Task: estimate the r²SCAN result for the 193Ir Mössbauer spectrum of rhombohedral NiIrF6 (R-3).
Answer: Ir IS vs. Ir metal -1.87 mm/s

Q: What does r²SCAN give for the 193Ir Mössbauer spectrum of Li2Mg2IrAuIn2 (P-4m2)?
A: The Ir IS vs. Ir metal is -0.06 mm/s.

Q: What does r²SCAN give for the 193Ir Mössbauer spectrum of tetragonal Fe5Ir (P4/mmm)?
A: The Ir IS vs. Ir metal is 0.23 mm/s.

Q: What does r²SCAN give for the 193Ir Mössbauer spectrum of monoclinic Mg6IrPt5 (P2/m)?
A: The Ir IS vs. Ir metal is -0.39 mm/s.

Q: What does r²SCAN give for the 193Ir Mössbauer spectrum of triclinic IrSi4P4 (P1)?
A: The Ir IS vs. Ir metal is 0.06 mm/s.

Task: estimate the r²SCAN result for the 193Ir Mössbauer spectrum of tetragonal LaIrGa2Al4 (P4/mmm).
Answer: Ir IS vs. Ir metal 1.02 mm/s

Q: What does r²SCAN give for the 193Ir Mössbauer spectrum of orthorhombic VIrPd2 (Amm2)?
A: The Ir IS vs. Ir metal is 0.70 mm/s.

Task: estimate the r²SCAN result for the 193Ir Mössbauer spectrum of Sc3IrAg (Cmcm).
Answer: Ir IS vs. Ir metal 1.92 mm/s